Simulation summary

* intermetallic Ru₂Sn₃ (Pcca): DFT-r2SCAN formation energy -0.15 eV atom⁻¹
* intermetallic Ag₅Ga (C2/m): DFT-r2SCAN formation energy 0.01 eV atom⁻¹